DFT results

Crystal; Symmetry; Functional; Calculated DD-RSH-CAM minimum direct gap minus fundamental gap [eV]
Bi4MgO9; P2/c; DD-RSH-CAM with spin-orbit coupling; 0.17